Computed values

1. asymmetric 52.2° grain boundary (5 -11 3)/(-5 -9 7) (Σ31) in bcc W: r²SCAN + Landauer transport (remark: this method missed its lab check) resistance-area product 1.46 fΩ m², mean probability of electron backscattering into the (5 -11 3) grain for incidence from that grain 55.7 %, mean probability of electron backscattering into the (-5 -9 7) grain for incidence from that grain 54.9 %, ballistic Landauer conductance per unit area 0.3776 ×10¹⁵ S/m²
2. 64° (7 -5 10)/(3 -1 22) asymmetric grain boundary in C11b MoSi₂: LAK + Landauer transport (remark: the same calculation in r2SCAN missed its lab check on pure metals' clean boundaries; sensitive to the cell, as the crystal has few channels) resistance-area product 21.1 fΩ m², mean probability of electron backscattering into the (7 -5 10) grain for incidence from that grain 70.8 %, mean probability of electron backscattering into the (3 -1 22) grain for incidence from that grain 70.5 %, ballistic Landauer conductance per unit area 0.03346 ×10¹⁵ S/m²
3. [110]-axis ATGB with a 78.6° tilt angle and (0 0 1)/(-7 7 2) boundary planes in CsCl-structure NiAl: r²SCAN + Landauer transport (remark: this method missed its lab check on pure metals' clean boundaries) resistance-area product 0.750 fΩ m², mean probability of electron backscattering into the (0 0 1) grain for incidence from that grain 41.2 %, mean probability of electron backscattering into the (-7 7 2) grain for incidence from that grain 44.9 %, ballistic Landauer conductance per unit area 0.5747 ×10¹⁵ S/m²
4. Σ51 (117)[1-10] symmetric tilt grain boundary in fcc Rh: PBEsol + Landauer transport (remark: the same calculation in r2SCAN missed its lab check) resistance-area product 0.407 fΩ m², mean probability of electron backscattering at the interface 49.0 %, ballistic Landauer conductance per unit area 1.204 ×10¹⁵ S/m²
5. the fcc Cu(111) / W-terminated W5Si3-type W5Si3(110) junction, listed from the bottom up, matched at 12:2 surface cells, strained by up to 1.8%, close-packed rows parallel: PBEsol + Landauer transport (remark: the same calculation in r2SCAN missed its lab check on sharp joins of pure metals; an idealized interface; may not be converged; a lower structure may exist) resistance-area product 2.56 fΩ m², average reflection probability R for electrons incident from the lower Cu side 77.4 %, mean backscattering probability for electrons from the upper W₅Si₃ 51.2 %, ballistic Landauer conductance per unit area 0.2515 ×10¹⁵ S/m²
6. Σ51 (117)[1-10] symmetric tilt grain boundary in fcc Cu: LAK + Landauer transport (remark: the same calculation in r2SCAN missed its lab check) resistance-area product 0.127 fΩ m², mean probability of electron backscattering at the interface 12.5 %, ballistic Landauer conductance per unit area 0.9814 ×10¹⁵ S/m²
7. Σ53 (720)[001] symmetric tilt grain boundary in fcc Al: r²SCAN + Landauer transport (remark: this method missed its lab check) resistance-area product 0.326 fΩ m², mean probability of electron backscattering at the interface 31.9 %, ballistic Landauer conductance per unit area 0.9803 ×10¹⁵ S/m²
8. Σ29 (730)[001] symmetric tilt grain boundary in fcc Ir: LAK + Landauer transport (remark: the same calculation in r2SCAN missed its lab check) resistance-area product 0.716 fΩ m², mean probability of electron backscattering at the interface 59.1 %, ballistic Landauer conductance per unit area 0.8262 ×10¹⁵ S/m²
9. the Σ35 (513)[11-2] symmetric tilt grain boundary in L12 Al3Sc: r²SCAN + Landauer transport (remark: this method missed its lab check on pure metals' clean boundaries) resistance-area product 1.99 fΩ m², mean probability of electron backscattering at the interface 53.2 %, ballistic Landauer conductance per unit area 0.2674 ×10¹⁵ S/m²
10. CoSi/N/CoSi stack ((001)-oriented B20 leads, 7.8 N atoms/nm²), from bottom to top, no twist between close-packed directions: PBEsol + Landauer transport (remark: the same calculation in r2SCAN missed its lab check on sharp joins of pure metals; an idealized interface; sensitive to the cell, as the crystal has few channels; may not be converged; its magnetic state is unsure; a lower structure may exist) resistance-area product 36.9 fΩ m², mean probability of electron backscattering at the interface 73.5 %, ballistic Landauer conductance per unit area 0.01989 ×10¹⁵ S/m²
11. asymmetric 27.8° grain boundary (2 -8 7)/(-10 4 1) (Σ13) in fluorite AuAl2: r²SCAN + Landauer transport (remark: this method missed its lab check on pure metals' clean boundaries; may depend on the cell's size) resistance-area product 1.02 fΩ m², mean probability of electron backscattering into the (2 -8 7) grain for incidence from that grain 42.3 %, mean probability of electron backscattering into the (-10 4 1) grain for incidence from that grain 43.6 %, ballistic Landauer conductance per unit area 0.4189 ×10¹⁵ S/m²
12. L12 Al3Sc(111) / C54 TiSi2(001) junction, listed from the bottom up, matched at 3:4 surface cells, strained by up to 2.7%, close-packed rows parallel, with a the shortest axis and c the longest: r²SCAN + Landauer transport (remark: this method missed its lab check on sharp joins of pure metals; an idealized interface) resistance-area product 1.96 fΩ m², average reflection probability for electrons incident from the lower Al₃Sc 52.8 %, mean backscattering probability for electrons from the upper TiSi₂ 49.0 %, ballistic Landauer conductance per unit area 0.2594 ×10¹⁵ S/m²
13. bcc Ta(110)/CsCl-type NiAl(110) interface, listed from the bottom up, matched at 6:4 surface cells, each crystal's close-packed rows turned from the last one's by 16°: LAK + Landauer transport (remark: the same calculation in r2SCAN missed its lab check on sharp joins of pure metals; an idealized interface) resistance-area product 1.20 fΩ m², average reflection probability R for electrons incident from the lower Ta side 69.2 %, mean backscattering probability for electrons from the upper NiAl 51.3 %, ballistic Landauer conductance per unit area 0.5015 ×10¹⁵ S/m²
14. Σ3 (22-1)/(001)[1-10] asymmetric tilt grain boundary in fluorite CoSi2: LAK + Landauer transport (remark: the same calculation in r2SCAN missed its lab check on pure metals' clean boundaries; a lower structure may exist) resistance-area product 2.91 fΩ m², mean probability of electron backscattering into the (22-1) grain for incidence from that grain 70.3 %, mean probability of electron backscattering into the (001) grain for incidence from that grain 69.3 %, ballistic Landauer conductance per unit area 0.2398 ×10¹⁵ S/m²
15. [010]-tilt symmetric (104) grain boundary in WSi₂ (C11b structure): PBEsol + Landauer transport (remark: the same calculation in r2SCAN missed its lab check on pure metals' clean boundaries; sensitive to the cell, as the crystal has few channels; may not be converged) resistance-area product 9.58 fΩ m², mean probability of electron backscattering at the interface 61.9 %, ballistic Landauer conductance per unit area 0.06465 ×10¹⁵ S/m²
16. the Ti-terminated rock-salt TiN(111) / bcc W(110) junction, listed from the bottom up, matched at 9:10 surface cells, strained by up to 0.9%, close-packed rows parallel: r²SCAN + Landauer transport (remark: this method missed its lab check on sharp joins of pure metals; an idealized interface) resistance-area product 1.77 fΩ m², average reflection probability for electrons incident from the lower TiN 72.6 %, R̄ (incident from top W) 55.6 %, ballistic Landauer conductance per unit area 0.3624 ×10¹⁵ S/m²